Calculations on the reaction HfCpCl3 → C5H4Cl3Hf* + H* (by C-H scission; HfCpCl3 = trichloro(cyclopentadienyl)hafnium) at a full inhibitor layer of acetic acid (bound by AcOH → C2H3O2* + ½ H2; 7.6 per nm²) on clean ruthenium (0001) surface (A = 1.57 nm², P = 10 Pa) with transition-state theory on rev-vdW-DF2//r2SCAN+rVV10 (remark: not checked against measurements; a surface atom is drawn up, over an unknown barrier; from a constrained structure, not a true saddle; the inhibitors move aside, over an unknown barrier; with estimated vibrations) yield a log10(k/s⁻¹) from the adsorbed state at 250 °C of -50.3.
With transition-state theory on optB88-vdW//r2SCAN+rVV10, we obtain for the reaction Ti(NMe2)4 → Ti(NMe2)3* + NMe2* (Ti(NMe2)4 = tetrakis(dimethylamido)titanium) on amorphous HfO2 with 6.7 OH per nm² (1.19 nm² cell, gas at 10 Pa) (remark: r2SCAN+rVV10 missed its lab check on sticking probabilities; a lower path may exist; includes a rearrangement of the surface; one patch of a glass that a learned potential made; with estimated vibrations) a log10(k/s⁻¹) from the adsorbed state at 250 °C of 2.9.